First-principles data

Calculations on vanadium monoxide (VO) (Pbcm, orthorhombic) with HSE yield a calculated direct band gap of 3.50 eV.
Calculations on Ga3OCl5 (P-1, triclinic) with HSE yield a calculated direct band gap of 4.86 eV.